First-principles data

| Formula | Symmetry | System | Theory | Remark | Result |
|---|---|---|---|---|---|
| Ca8SnGeP2 | I4/mmm | external pressure of 2 GPa | PET-OMat-S (machine-learned potential) | - | volume per atom 28.6 Å³/atom |
| Ta3Nb5Mo4 | I4/mmm | - | optB88-vdW | - | calculated E_g 0.00 eV |
| PbAl2ZrO6 | P-3m1 | - | MACE-MPA-0 (machine-learned potential) | without LO-TO splitting | highest optical phonon frequency at Γ 836 cm⁻¹ |
| LiMg3La2Pd4 | C222 | - | DFT-PBEsol | - | volume per atom 20.4 Å³/atom |